Within transition-state theory on optB88-vdW//r2SCAN+rVV10, the reaction O-H* + Zr(NMe2)4 → O-Zr(NMe2)3* + HNMe2 (Zr(NMe2)4 = tetrakis(dimethylamido)zirconium) at a full inhibitor layer of bis(dimethylamino)dimethylsilane (bound by SiMe2(NMe2)2 + H* → SiC4H12N* + C2H7N; 2.3 per nm²), less one molecule per cell, on monoclinic ZrO₂(1̄11), hydroxylated (4.5 bridging OH per nm²) (1.33 nm² supercell, gas pressure 10 Pa) (remark: not checked against measurements; with estimated vibrations) is found to have a lg(r_net / s⁻¹) per site, competing pathways excluded, T = 150 °C of 4.2, a lg(r_net / s⁻¹) per site, competing pathways excluded, T = 250 °C of 4.1 and a lg(r_net / s⁻¹) per site, competing pathways excluded, T = 350 °C of 3.6.

Within GGA-PBEsol, the band of the O-H stretch of OH bonded to Hf (one mode per cell) at the reacting site before the step OH* + EtSH → SEt* + H2O on (1̄11) facet of monoclinic HfO₂ hydroxylated to 2.3 terminal and 2.3 bridging OH sites per nm² (cell area 1.3 nm²) is found to have an average bond length for the stretching mode of 0.972 Å.

Within HISS, interstitial O near the interface of SiO2 on Si3N4 (0.5 Å into the amorphous Si3N4 from interface 1, bonded to 2 Si at charge +1, bonded to 2 Si at charge -2) (remark: one site in one model; shallow levels aren't counted; the defect moves or rebonds away from this site; its depth differs with its charge) is found to have a stable defect charge at E_F − E_V = 0, with E_V that of a-Si₃N₄ of 1 e and a q at E_F = E_CBM of amorphous Si₃N₄ of -2 e.

Within PBEsol + non-self-consistent spin-orbit coupling on rescaled r2SCAN geometries, a free-standing 0.97 nm diameter [10-10] nanowire of WC (space group P-6m2) (36 atoms per repeat, as W18C18) (remark: a slightly lower magnetic state may exist) is found to have a density of states at the Fermi level of 0.523 states/(eV atom).

the gas-phase dissociation AsH2(SiMe3) → AsH(SiMe3) + H was studied in ωB97M-V//ωB97X-D3(BJ) (remark: not checked against measurements), where its D_0 equals 3.10 eV.

Within r2SCAN-D4//rev-vdW-DF2, solid Ga2(mmp)2(Me)4 (molecular solid, P21/c, 2 f.u. per primitive cell, assumed isostructural with the indium analogue) (remark: the same calculation in rev-vdW-DF2 missed its lab check on differences between like compounds; melting and decomposition are ignored; this method overstates metal-organics' vapor pressures, on average over tenfold) is found to have a base-10 logarithm of the vapor pressure in Pa at 25 °C of -0.7, a base-10 logarithm of the vapor pressure in Pa at 50 °C of 0.7, a base-10 logarithm of the vapor pressure in Pa at 100 °C of 2.9, a base-10 logarithm of the vapor pressure in Pa at 150 °C of 4.7 and a sublimation temperature at 1 Torr vapor pressure of 353 K.

the gas-phase dipolar dissociation e⁻ + SiH₂(PH₃) → SiH₂⁻ + PH₃⁺ + e⁻ was studied in B2GP-PLYP-D3(BJ)//ωB97X-D3(BJ) (remark: not checked against measurements), where its E_th (thermochemical, 0 K) equals 9.68 eV.

zinc-blende ZnS(110), with one H2S for each top Zn, a third of them split into SH and H was studied in r2SCAN+rVV10 (remark: the surface is metastable, as it has a lower form; a thin slab's edges, which may be those of its other face), where its VBM energy with respect to the vacuum level equals -5.60 eV and its CBM energy relative to vacuum equals -2.56 eV.

Within rev-vdW-DF2, the reaction Ir(MeCp)(chd)* + O* → Ir(MeCp)* + cyclo[CH(O)CHCH2CH2CHCH]* on Ir(111) (chd: 1,3-cyclohexadiene) (remark: this method missed its lab check; the path may rise further; only an estimate, as no saddle converged) is found to have a ΔE‡ from the separately adsorbed reactants of 1.08 eV.

gaseous Co(acac)3 (name: tris(acetylacetonato)cobalt) was studied in PBE0-D3(BJ)//ωB97X-D3(BJ) (remark: not checked against measurements), where its IE_v equals 7.57 eV, its adiabatic ionisation energy equals 7.43 eV, its electron affinity at the fixed neutral geometry equals 0.56 eV, its adiabatic electron affinity equals 2.22 eV and its vertical detachment energy (VDE) of the anion equals 3.21 eV.

the gas-phase dissociative electron attachment e⁻ + TMCTS → C4H15O4Si4 (SMILES C[Si]1O[SiH](C)O[SiH](C)O[SiH](C)O1) + H⁻ (parent molecule: 2,4,6,8-tetramethylcyclotetrasiloxane) was studied in ωB97M-V//ωB97X-D3(BJ) (remark: not checked against measurements), where its E_th (thermochemical, 0 K) equals 3.33 eV.

Within PBE0-D3(BJ), the gas-phase reaction GaMe2(NMe2) → GaHMe2 + MeN=CH2 (remark: not checked against measurements) is found to have a H_TS − H_reactants at 298 K, single step of 161.5 kJ/mol and an entropy of activation at 298 K and 1 bar (one step) of -1 J/(mol K).

Hf₀.₅Zr₀.₅O₂ in the tetragonal P42/nmc phase with 6.25% cerium substitution on the cation sublattice (on a (111) polar-phase template at -1% epitaxial strain, in its own energetically favored orientation, one Hf₁₅Zr₁₅Ce₂O₆₄ quasirandom configuration) was studied in r2SCAN+rVV10, where its density ρ equals 8.270 g/cm^3 and its ω_eff of the polar phonons equals 155 cm⁻¹.

Within r²SCAN, N on O's site in amorphous In-Zn oxide (In:Zn = 2:1) (at an O site originally bonded to In at 2.09 Å, In at 2.09 Å, In at 2.12 Å, Fermi level at the conduction band minimum, against ½N2 and ½O2) (remark: a learned potential made the glass; not checked against measurements, and a related check on crystals missed; a single hole may be bound too weakly; one site in one model) is found to have a defect formation energy, q = 0 of 4.55 eV.

Within ωB97M-V//PBE0-D3(BJ), the gas-phase reaction Al(CH3)2Cp → Al(CH2)Cp + CH4 (remark: not checked against measurements) is found to have a reaction enthalpy at 298 K of 232.6 kJ/mol.

An O atom (neighbours Ga at 2.00 Å (which has 6 O), In at 2.17 Å (4 O), In at 2.21 Å (5 O), Ga at 2.23 Å (4 O); 2.57 Å from the defect) at an O vacancy holding one H (charge +1; as H on metal; the missing O was bonded to 2 In and 1 Ga; nearest metals Ga at 1.9 Å, In at 2.1 Å, In at 2.7 Å, In at 3.5 Å and In at 3.6 Å) in a-InGaZnO₄ was studied in HSE06 on r2SCAN geometries (remark: such values missed their lab check; a learned potential made the glass), where its electric quadrupole coupling constant C_Q of the O-17 nucleus equals 3.81 MHz and its EFG asymmetry parameter η equals 0.40.

P on the O site (P_O) in B-Nb₂O₅ (site 4e (2 × Nb, mean bond length 1.93 Å)) was studied in HSE (remark: this charge state isn't settled), where its nearest-neighbour distance d_NN of P (neighbour: O), charge +7 equals 1.52 Å, its P off-site displacement, q = +7 equals 2.18 Å, its nearest-neighbour distance d_NN of P (neighbour: O), charge +4 equals 1.59 Å, its P off-site displacement, q = +4 equals 2.03 Å, its nearest-neighbour distance d_NN of P (neighbour: Nb), charge -1 equals 2.31 Å and its P off-site displacement, q = -1 equals 0.71 Å.

Within HSE, LuHCl (space group R3̄m) (r²SCAN geometry) (remark: without dispersion, so weakly bound layers or chains may lie too far apart) is found to have an average carrier speed at the Fermi level of 4.28 ×10⁵ m/s.

Within LDA + Landauer transport, Co at the symmetric tilt GB in hcp Ru with boundary plane (112̄2) and tilt axis [11̄00] (Ru-site substitution, solute areal density 1.06 nm⁻²) (remark: the same calculation in r2SCAN missed its lab check on pure metals' clean boundaries; what a magnetic solute adds depends strongly on the functional; the functionals differ on the solute's moment; may not be converged; its magnetic state is unsure) is found to have a spin-up resistance-area product of 0.812 fΩ m² and a spin-down specific resistance of 0.812 fΩ m².

An O atom (bonded to 3 In at 2.07 to 2.17 Å) in amorphous InGaO_x (In/Ga = 3/1) (quenched, defect-free, sample ID 4) was studied in r2SCAN with semicore states (remark: such values missed their lab check; a learned potential made the glass), where its electric quadrupole coupling constant C_Q of the O-17 nucleus equals 4.99 MHz.

Within r2SCAN+rVV10, wurtzite GaN with Mg on 16.7% of the cation sites and Hf on 16.7% of the cation sites (stress-free, one quasi-random Ga32Mg8Hf8N48 cell, uniform polarization reversal through the layered hexagonal structure) is found to have a mean anion travel with respect to the cation sublattice of 1.216 Å and a path-averaged effective charge of an anion of -3.00 e.

the gas-phase reaction MoF4Cl → MoF4 + Cl was studied in a collision-limit estimate on ωB97M(2)//PBE0-D3(BJ) (remark: not checked against measurements), where its common logarithm of an upper bound on the high-pressure-limit rate constant in s⁻¹ at 200 °C equals -12.3, its common logarithm of an upper bound on the high-pressure-limit rate constant in s⁻¹ at 300 °C equals -7.2 and its common logarithm of an upper bound on the high-pressure-limit rate constant in s⁻¹ at 400 °C equals -3.7.

Within HSE, N_O in amorphous In-Ga-Zn-O (In:Ga:Zn = 5:1:3) (O site with Ga–O = 1.85 Å and Zn–O = 1.94, 1.95 Å before defect formation, E_F = E_CBM, chemical potentials from ½N₂ and ½O₂) (remark: a learned potential made the glass; not checked against measurements, and a related check on crystals missed; one site in one model) is found to have a defect formation energy, q = +1 of 5.12 eV and a defect formation energy, q = -1 of 3.62 eV.

Within r²SCAN, Be on the Ga site (Be_Ga) in monoclinic Ga₂O₃ (charge state q = -1, on a Ga lattice site with tetrahedral coordination) is found to have a Be self-force constant along the softest principal axis of 7.0 eV/Å², an on-site force constant of Be along the intermediate principal axis of 12.2 eV/Å² and a maximum principal value of the onsite force-constant tensor Φ_ii of the beryllium atom of 15.4 eV/Å².

a single N₂ molecule on a suspended graphene membrane with one hydrogen-passivated pore (six atoms of one ring removed, 6 edge sites, one H per site) was studied in rev-vdW-DF2 on r2SCAN+rVV10 geometries (remark: r2SCAN+rVV10 missed its lab check on the few such cases measured), where its adsorption energy E_ads in the physisorbed state (negative when bound) equals -0.136 eV.

Within HISS, an interstitial Co atom (Coᵢ) in sapphire (Al₂O₃) (total magnetization (μB): 0 for q = -1, 1 for q = -2) (remark: a lower electronic state was found; such values missed their lab check) is found to have a vertical excitation energy from the defect level to the CBM, initial charge state -2 of 4.15 eV and a photon energy of vertical emission on hole capture at charge -2, if radiative of 5.29 eV.

Within LAK with a full core hole on r2SCAN geometries, a hydroxyl's O at interstitial H (charge +1) in non-crystalline In–Ga–Zn oxide with [In]:[Ga]:[Zn] = 4:1:1 (remark: such values missed their lab check; a learned potential made the glass; some sites aren't minima in HSE06; some sites include a lasting rearrangement of the glass) is found to have a photon energy at which the O K-edge absorption cross-section rises to 0.25 Mb (mean of the 5 sites where the absorber is bonded to 3 In, 1 eV broadening, calibrated on the experimental ZnO peak) of 533.37 eV, an O K-edge XAS centroid (528–548 eV, 1 eV broadening, calibrated to the measured ZnO peak, averaged over 16 sites) of 539.37 eV, a min E_centroid across 16 sites for O K-edge XAS (528–548 eV, 1 eV broadening, calibrated on the measured ZnO peak) of 538.90 eV, a center of gravity of the O K-edge absorption spectrum between 528 and 548 eV (broadened by 1 eV, calibrated against the measured peak of ZnO, highest of 16 sites) of 539.95 eV, an O K-edge centroid scatter (1σ, 16 sites) of 0.29 eV and a center of gravity of the O K-edge absorption from 528 to 548 eV (mean of the 3 sites coordinated to 2 In, 1 eV broadening, energy scale calibrated to the measured ZnO peak) of 539.27 eV.

Within HSE, model 2 of the a-SiO₂/a-InGaZnO₄ interface with a nearby O vacancy and added H (3.2 Å deep in a-InGaZnO₄, measured from interface 1) (remark: one site in one model) is found to have a net magnetic moment (spin only) in charge state +1 of 0.00 μ_B, a distance from the H atom to its nearest bonded neighbor, Ga, in the +1 charge state of 1.569 Å and an intrinsic atomic orbital (IAO) partial charge of H in charge state +1 of -0.27 e.

An interstitial Zn atom (Znᵢ) in NiSi (space group Pnma) was studied in RPBE on r2SCAN geometries (remark: not checked against measurements; it pushes an atom of Ni off its site), where its impurity formation energy of Zn with μ_Zn = E_bulk(Zn) equals 2.24 eV.

One impact of a neutral 25 eV Ar atom on Si(100)-(2×1), with one Br on each dimer atom (incident along the normal, on a line that passes 0.53 Å from Si 2.5 Å below the top and 1.39 Å from Si 3.8 Å below the top, slab at 0 K, depths below the host's highest atom, negative above it) was studied in r2SCAN molecular dynamics (remark: one trajectory, not a mean), where its ΔE_pot at 37.9 fs equals 1.82 eV, its ΔE_pot at 44.1 fs equals 1.42 eV, its ΔE_pot at 64.2 fs equals 13.03 eV, its ΔE_pot at 86.2 fs equals 9.93 eV, its ΔE_pot at 239.2 fs equals 13.20 eV and its ΔE_pot at 356.8 fs equals 10.43 eV.

Within PBE0-D3(BJ), gaseous Sc(OSiMe3)3 is found to have a r(Sc-O) between the central atom and the ligand of 1.886 Å, a q(Sc) of the central atom, IAO of 1.50 e and a central-atom Sc charge from Bader charge analysis of 2.13 e.

an O vacancy holding one H in amorphous Ga-Zn oxide (Ga:Zn = 1:2) (site-averaged) was studied in HSE (remark: a learned potential made the glass; not checked against measurements), where its lowest single-hop barrier from metal-bound H to hydroxyl, charge state +1 equals 1.34 eV and its lowest E_m for one H jump from metal to metal, charge +1 equals 1.84 eV.